{"compound": "bromine-modified NiSi(010) (initially bare, 14.2 adsorbed Br/nm², Pnma indexing with b as the smallest lattice constant)", "system": "1.13 nm² cell", "method": "r2SCAN+rVV10", "remark": "a rebuilt layer, which a real surface needn't reach; from a provisional projection; the starting surface has a lower form", "mean ICOHP of the intact back bonds to Ni, Si before the modification (surface Si bonded to 1 Br of the added atoms) [eV]": -2.22, "mean ICOHP of the intact back bonds to Ni, Si after the modification (surface Si bonded to 1 Br of the added atoms) [eV]": -2.33}